Calculated properties

[the Boltzmann equation for a metal (r²SCAN, scaled by Ziman's formula, with PBEsol's spin-orbit correction)] CuGeAsTe (space group #160): phonon contribution to the electrical resistivity at 77 K (Ziman formula) = 9.74 μΩ·cm
[the Boltzmann equation for a metal (r²SCAN, scaled by Ziman's formula, with PBEsol's spin-orbit correction)] TaMo7 (space group #229), spin-orbit: if heavy: phonon contribution to the electrical resistivity at 77 K (Ziman formula) = 0.54 μΩ·cm
[the Boltzmann equation for a metal (r²SCAN, scaled by Ziman's formula, with PBEsol's spin-orbit correction)] Y3GePo2 (space group #164): phonon contribution to the electrical resistivity at 77 K (Ziman formula) = 8.22 μΩ·cm
[the Boltzmann equation for a metal (r²SCAN, scaled by Ziman's formula, with PBEsol's spin-orbit correction)] Sc2HfN3 (space group #71), spin-orbit: if heavy: phonon contribution to the electrical resistivity at 77 K (Ziman formula) = 0.48 μΩ·cm
[the Boltzmann equation for a metal (r²SCAN, scaled by Ziman's formula, with PBEsol's spin-orbit correction)] Y2Hf2N3 (space group #166), spin-orbit: if heavy: phonon contribution to the electrical resistivity at 77 K (Ziman formula) = 6.67 μΩ·cm
[the Boltzmann equation for a metal (r²SCAN, scaled by Ziman's formula, with PBEsol's spin-orbit correction)] TiTa2Mo (space group #216), spin-orbit: if heavy: phonon contribution to the electrical resistivity at 77 K (Ziman formula) = 5.07 μΩ·cm
[the Boltzmann equation for a metal (r²SCAN, scaled by Ziman's formula, with PBEsol's spin-orbit correction)] In3SbTe2 (space group Immm): phonon contribution to the electrical resistivity at 77 K (Ziman formula) = 3.88 μΩ·cm
[the Boltzmann equation for a metal (r²SCAN, scaled by Ziman's formula, with PBEsol's spin-orbit correction)] MgHf3N4 (space group #221): phonon contribution to the electrical resistivity at 77 K (Ziman formula) = 2.01 μΩ·cm
[the Boltzmann equation for a metal (r²SCAN, scaled by Ziman's formula, with PBEsol's spin-orbit correction)] Hf2ZrC2 (space group #166): phonon contribution to the electrical resistivity at 77 K (Ziman formula) = 3.72 μΩ·cm
[the Boltzmann equation for a metal (r²SCAN, scaled by Ziman's formula, with PBEsol's spin-orbit correction)] Hf2NbC3 (space group #164): phonon contribution to the electrical resistivity at 77 K (Ziman formula) = 2.83 μΩ·cm
[the Boltzmann equation for a metal (r²SCAN, scaled by Ziman's formula, with PBEsol's spin-orbit correction)] Th5Sc3 (space group #123): phonon contribution to the electrical resistivity at 77 K (Ziman formula) = 17.29 μΩ·cm
[the Boltzmann equation for a metal (r²SCAN, scaled by Ziman's formula, with PBEsol's spin-orbit correction)] ZrTa4N (space group #139), spin-orbit: if heavy: phonon contribution to the electrical resistivity at 77 K (Ziman formula) = 4.35 μΩ·cm
[the Boltzmann equation for a metal (r²SCAN, scaled by Ziman's formula, with PBEsol's spin-orbit correction)] Y2HfN2 (space group Immm): phonon contribution to the electrical resistivity at 77 K (Ziman formula) = 3.14 μΩ·cm
[the Boltzmann equation for a metal (r²SCAN, scaled by Ziman's formula, with PBEsol's spin-orbit correction)] ordered Hf0.25Zr0.75N (space group #221), spin-orbit: if heavy: phonon contribution to the electrical resistivity at 77 K (Ziman formula) = 1.58 μΩ·cm
[the Boltzmann equation for a metal (r²SCAN, scaled by Ziman's formula, with PBEsol's spin-orbit correction)] In4SbTe3 (space group #139): phonon contribution to the electrical resistivity at 77 K (Ziman formula) = 4.16 μΩ·cm
[the Boltzmann equation for a metal (r²SCAN, scaled by Ziman's formula, with PBEsol's spin-orbit correction)] OsGa (space group #221): phonon contribution to the electrical resistivity at 77 K (Ziman formula) = 2.90 μΩ·cm
[the Boltzmann equation for a metal (r²SCAN, scaled by Ziman's formula, with PBEsol's spin-orbit correction)] TaPd (space group #129): phonon contribution to the electrical resistivity at 77 K (Ziman formula) = 2.65 μΩ·cm
[the Boltzmann equation for a metal (r²SCAN, scaled by Ziman's formula, with PBEsol's spin-orbit correction)] LaCuSb2 (space group #129): phonon contribution to the electrical resistivity at 77 K (Ziman formula) = 9.47 μΩ·cm
[the Boltzmann equation for a metal (r²SCAN, scaled by Ziman's formula, with PBEsol's spin-orbit correction)] ScHf (space group #187): phonon contribution to the electrical resistivity at 77 K (Ziman formula) = 10.23 μΩ·cm
[the Boltzmann equation for a metal (r²SCAN, scaled by Ziman's formula, with PBEsol's spin-orbit correction)] TaNbC2 (space group R-3m): phonon contribution to the electrical resistivity at 77 K (Ziman formula) = 3.25 μΩ·cm
[the Boltzmann equation for a metal (r²SCAN, scaled by Ziman's formula, with PBEsol's spin-orbit correction)] HfZr2C3 (space group #164): phonon contribution to the electrical resistivity at 77 K (Ziman formula) = 0.93 μΩ·cm
[the Boltzmann equation for a metal (r²SCAN, scaled by Ziman's formula, with PBEsol's spin-orbit correction)] MgHg2 (space group #139): phonon contribution to the electrical resistivity at 77 K (Ziman formula) = 4.42 μΩ·cm
[the Boltzmann equation for a metal (r²SCAN, scaled by Ziman's formula, with PBEsol's spin-orbit correction)] La3As2Te (space group P-3m1): phonon contribution to the electrical resistivity at 77 K (Ziman formula) = 4.44 μΩ·cm
[the Boltzmann equation for a metal (r²SCAN, scaled by Ziman's formula, with PBEsol's spin-orbit correction)] Y3P2Te (space group #164): phonon contribution to the electrical resistivity at 77 K (Ziman formula) = 2.44 μΩ·cm
[the Boltzmann equation for a metal (r²SCAN, scaled by Ziman's formula, with PBEsol's spin-orbit correction)] Sc4HfN4 (space group #87): phonon contribution to the electrical resistivity at 77 K (Ziman formula) = 1.36 μΩ·cm
[the Boltzmann equation for a metal (r²SCAN, scaled by Ziman's formula, with PBEsol's spin-orbit correction)] B1 hafnium(III) nitride: phonon contribution to the electrical resistivity at 77 K (Ziman formula) = 2.36 μΩ·cm
[the Boltzmann equation for a metal (r²SCAN, scaled by Ziman's formula, with PBEsol's spin-orbit correction)] MnP-type RhSb: phonon contribution to the electrical resistivity at 77 K (Ziman formula) = 6.07 μΩ·cm
[the Boltzmann equation for a metal (r²SCAN, scaled by Ziman's formula, with PBEsol's spin-orbit correction)] Sc5GeTe5 (space group C2/m): phonon contribution to the electrical resistivity at 77 K (Ziman formula) = 5.57 μΩ·cm
[the Boltzmann equation for a metal (r²SCAN, scaled by Ziman's formula, with PBEsol's spin-orbit correction)] Ca2Ir2Si (space group #15): phonon contribution to the electrical resistivity at 77 K (Ziman formula) = 4.90 μΩ·cm
[the Boltzmann equation for a metal (r²SCAN, scaled by Ziman's formula, with PBEsol's spin-orbit correction)] Zr2SiSb3 (space group #115): phonon contribution to the electrical resistivity at 77 K (Ziman formula) = 5.05 μΩ·cm
[the Boltzmann equation for a metal (r²SCAN, scaled by Ziman's formula, with PBEsol's spin-orbit correction)] Hf2ZnN (space group #63): phonon contribution to the electrical resistivity at 77 K (Ziman formula) = 11.30 μΩ·cm
[the Boltzmann equation for a metal (r²SCAN, scaled by Ziman's formula, with PBEsol's spin-orbit correction)] KNa8Tl4 (space group #139): phonon contribution to the electrical resistivity at 77 K (Ziman formula) = 10.46 μΩ·cm